DFT results

Within r²SCAN, an O atom (bonded to 3 In and 1 Zn; to 3 In without the defect; 3.46 Å from the defect) at an O vacancy (charge 0; the missing O was bonded to 2 In and 1 Ga; nearest metals Ga at 1.8 Å, In at 1.8 Å, In at 2.7 Å, Ga at 2.9 Å and Zn at 3.3 Å) in low-density a-InGaZnO$_4$ model with ρ = 5.53 g·cm⁻³ (remark: not checked against measurements; a learned potential made the glass; with the core hole its sign may differ) is found to have an O 1s binding energy shift in the initial-state approximation, relative to the O mean in the pristine film of -0.78 eV and an initial-state O 1s core-level binding energy shift relative to the same atom in the defect-free structure of -0.01 eV.